Calculated properties

When a vacuum-separated Hf$_{0.5}$Zr$_{0.5}$O$_2$ (100) slab containing 8 cation planes and constructed from the tetragonal structure (space group P42/nmc) (indexed with a = 3.6 Å, b = 3.6 Å, c = 5.2 Å, alternating Hf/Zr layers, coverage of 1 NH$_3$ per 37 Å² surface cell on each side) is calculated with r²SCAN on r²SCAN+rVV10 geometries (remark: not checked against measurements; it may have no barrier to the lower form; only metastable), the E$_{surf}$ (mean of both faces, relative to the crystal and free NH3 at 0 K) is 1.0 J/m² and the ΔE vs. bulk m-phase (P21/c) and free NH$_3$ at 0 K is 400.1 meV per cation.